We ran rev-vdW-DF2 on r2SCAN+rVV10 geometries on the reaction Si-CH3 + HF → Si-F + CH4 of one molecule with one Si-CH3 bond in hydrogenated amorphous silicon-carbon alloy (a-SiC:H) with 42 at.% H (model composition Si40C44H60) (lowest found in a search over such bonds) (remark: the same calculation in r2SCAN+rVV10 missed its lab check on reaction energies; the glass is a bond-switching model) and found that its energy change on reaction (starting from the free gas and the empty glass, by-product lost to the gas phase, negative if energetically favoured) is -1.72 eV. We ran RPBE//rev-vdW-DF2 on the reaction Mo((CH3)3CN)2(CH3NCH2)(N(CH3)2)* → Mo((CH3)3CN)2(N(CH3)2)* + CH3NCH2* on Mo(110) (remark: this method puts whole depositions too far uphill) and found that its ΔE of reaction with adsorbates at infinite separation is -0.71 eV.